Calculated properties

At the rev-vdW-DF2 level, atomic Al adsorbed on Al/Co-terminated CoAl(110) precovered with 6.6 O per nm² (0.91 nm² cell) shows a shortest Al–Co bond length between adsorbate and surface of 2.56 Å and a shortest bond from adsorbate Al to surface Al of 2.71 Å.